Calculated properties

Formula & Symmetry & System & Functional & Calculated band gap [eV] \\
\hline
Rb2Na3Br5 & C2/m & +1% uniaxial strain along [001] & rSCAN & 4.61 \\